Compound; Space group; System; Theory; Phonon-limited resistivity at 300 K [μΩ cm]; experiment
trigonal WMoCGe; P3m1; -; GGA-PBEsol; 21; -
ZrNbC2; P4/mmm; 1 + 1 superlattice; r²SCAN; 26; Zr0.5Nb0.5C (alloy, Fm-3m): resistivity = 68 μΩ cm (before irradiation)
tetragonal intermetallic TiRu2Al; P4/mmm; -; r²SCAN; 10; -
fluorite-type PtAl2; Fm-3m; using the PtGa2 cell parameters; GGA-PBEsol; 7; -